DFT results

* monoclinic Ac2ThSc3Bi4Sb2 (C2/m): DFT-r2SCAN magnetic moment 0.00 μB per atom
* monoclinic Ba11Cd6Sb12 (C2/m): r²SCAN+rVV10 magnetic moment 0.00 μB per atom
* tetragonal ScMgGaAl5 (P4/mmm): DFT-PBEsol magnetic moment 0.00 μB per atom
* orthorhombic ReRuOs (Cmcm): DFT-r2SCAN magnetic moment 0.00 μB per atom
* trigonal InGeSe (P-3m1): HSE06+D3 magnetic moment 0.00 μB per atom
* AcMg2In (Fm-3m): DFT-PBEsol magnetic moment 0.00 μB per atom
* Y2C electride (R-3m): r²SCAN+D4 magnetic moment 0.10 μB per atom
* triclinic KNaV2Mo2O12 (P1): r²SCAN+rVV10 magnetic moment 0.00 μB per atom
* monoclinic Co3BeSi4 (C2/m): DFT-r2SCAN magnetic moment 0.00 μB per atom
* monoclinic Y3HfInAlSi4 (Pm): DFT-r2SCAN magnetic moment 0.00 μB per atom
* Cu4AlS5 (I-4): DFT-r2SCAN magnetic moment 0.00 μB per atom
* tetragonal InTiNbO6 (P4_2nm): DFT-r2SCAN magnetic moment 0.00 μB per atom
* tetragonal AcMgCdAl2 (I-4m2): DFT-r2SCAN magnetic moment 0.00 μB per atom
* tetragonal Sc4MgPdAu9 (I4): DFT-r2SCAN magnetic moment 0.00 μB per atom
* trigonal Ni2Be2P (P-3m1): DFT-r2SCAN magnetic moment 0.00 μB per atom
* Rb4Au3Br (Cmcm): DFT-r2SCAN magnetic moment 0.00 μB per atom
* rhombohedral Sc2TiB4O (R-3m): DFT-r2SCAN magnetic moment 0.00 μB per atom
* orthorhombic SrAs2Te8Se2 (C222_1): HSEsol magnetic moment 0.00 μB per atom
* rhombohedral Th2CBr2 (R-3m): r²SCAN+rVV10 magnetic moment 0.00 μB per atom
* triclinic Ni15O16 (P-1): DFT-r2SCAN magnetic moment 0.00 μB per atom
* tetragonal Al2CTe (I-42d): DFT-r2SCAN magnetic moment 0.00 μB per atom
* Sc5N4F (I4/m): DFT-r2SCAN magnetic moment 0.00 μB per atom
* tetragonal Sc8O5N (P4/mmm): DFT-PBEsol magnetic moment 0.00 μB per atom
* cubic CaY3Te4 (Pm-3m): DFT-PBEsol magnetic moment 0.00 μB per atom